GGA-PBE predicts that a (001)-oriented face-centered cubic titanium surface (slab thickness = 14.2 Å) (remark: doubtful: it includes the strain energy of another functional's geometry) has a surface formation energy of 1.60 J/m². Experiment gives Ti (phase not stated) a mean surface energy of 1.69 J/m² (at the melting point).